Simulation summary

Within a mean-field microkinetic model on RPBE//rev-vdW-DF2 (worse than guessing on published processes), thermal ALD of Rh on Rh(211) from Rh(acac)(CO)2, then SiH4 (doses: 10 Pa for 2 s then 100 Pa for 10 s, with 5 s purges, acac: acetylacetonate) (remark: this model missed its lab check; every site acts as a step edge in the model; the precursor already loosens a ligand as it lands; the model has no sink for the precursor's carbon, so any that stays limits growth; saturation is unsure, as dense layers rebuild the surface; no growth of Rh, with solid Si favoured; that may be false, as this functional puts deposition too far uphill) is found to have a net Rh GPC at 300 °C of 0.00 atoms/nm².